{"formula": "Cu2 Se1 Y2", "sg": "#187", "xc": "PET-OMat-S (machine-learned potential)", "volume per atom [Å³ per atom]": 22}
{"formula": "Co4 Ge1 Si1", "sg": "#123", "case": "in the Pt₄GeSi lattice", "xc": "PBEsol+SOC", "net spin moment [μ_B/atom]": 0.6}
{"formula": "Mo2 Pt2 Se5 Te3", "sg": "#156", "xc": "OFR2", "remark": "doubtful: it includes the strain energy of another functional's geometry", "formation enthalpy [eV/atom]": -0.3}
{"formula": "Ag1 Hg1 I1 S1", "sg": "#51", "case": "ε_biax = +2.4% in the (001) plane", "xc": "GW (G0W0@r2SCAN)", "computed minimum direct energy gap [eV]": 2.503}
{"formula": "Cs1 Na2 Sb1 Se4", "sg": "#121", "xc": "mBEEF", "electron effective mass m* [m_e]": 1.10}
{"formula": "Ag1 Cu2 Ni1", "sg": "#10", "xc": "DFT-LDA", "lowest optical phonon frequency at Γ (imaginary shown as negative) [cm-1]": 74.29}
{"formula": "Mo12 Nb1 Ta1", "sg": "#148", "case": "ε_biax = +1.5% in the (0001) plane", "xc": "SevenNet-l3i5 (machine-learned potential)", "strain-induced change in total energy [meV atom⁻¹]": 4.306, "average in-plane stress (tensile positive) [GPa]": 2.755}
{"formula": "Ti4CoHg", "sg": "P4/mmm", "xc": "MACE-MPA-0 (machine-learned potential)", "remark": "without LO-TO splitting", "ω_max(Γ) [cm-1]": 290}
{"formula": "Al1 In1 O6 W1", "sg": "#163", "xc": "HSE06 hybrid DFT", "computed band-gap energy [eV]": 4.0}
{"formula": "ZrSeTe", "sg": "P3m1", "case": "+2.4% biaxial strain in the (0001) plane", "xc": "LAK", "density of states within about 0.2 eV of the Fermi energy [states/eV per atom]": 0.185}
{"formula": "Al3 Co1 Hf2", "sg": "#194", "xc": "HSE06 hybrid DFT", "remark": "doubtful", "bulk elastic modulus [GPa]": 124}
{"formula": "I6 Rb2 Ru1", "sg": "#225", "xc": "MS2", "maximum site-projected spin moment [μ_B]": 1.360}